First-principles data

Compound; Space group; Method; n(Br 4p) per atom summed over filled states; Mean energy of the filled bromine 4p states measured from the valence band edge [eV]
CsScIn2Br6; P21/c, #14; r²SCAN+rVV10; 5.4; -2.72